Computed values

formula, system, method, remark, ΔE relative to the polar Pca2_1 film [meV per formula unit]
t-ZrO2:Gd (P42/nmc) with 12.5% Gd on the cation sublattice and 3.12% charge-compensating V_O on the O sublattice, "epitaxially strained to the (001) plane of the polar phase at +2% biaxial strain, in its own lowest-energy orientation, single Zr28Gd4O62 SQS", r2SCAN meta-GGA, "the same calculation in r2SCAN+rVV10 missed its lab check; a more distorted form of the stress-free polar phase is lower; the tetragonal cell is distorted, and is tetragonal only on average", -30.1
HfO2 with the monoclinic P21/c structure and dual cation substitution by Al (6.25%) and Ta (6.25%), "epitaxially strained to the (001) plane of the polar phase at -2% biaxial strain, in its own lowest-energy orientation, single Hf28Al2Ta2O64 SQS", DFT-LDA, not checked against measurements, -46.3
t-Hf0.5Zr0.5O2:Mg (P42/nmc) with 6.25% Mg on the cation sublattice and 3.12% charge-compensating V_O on the O sublattice, "epitaxially strained to the (111) plane of the polar phase at +2% biaxial strain, in its own lowest-energy orientation, single Hf15Zr15Mg2O62 SQS", r2SCAN meta-GGA, "the same calculation in r2SCAN+rVV10 missed its lab check; the tetragonal cell is distorted, and is tetragonal only on average", -6.4
t-HfO2:Gd (P42/nmc) with 12.5% Gd on the cation sublattice and 3.12% charge-compensating V_O on the O sublattice, "epitaxially strained to the (111) plane of the polar phase at 0% biaxial strain, in its own lowest-energy orientation, single Hf28Gd4O62 SQS", DFT-LDA, "the same calculation in r2SCAN+rVV10 missed its lab check; the tetragonal cell is distorted, and is tetragonal only on average", -21.8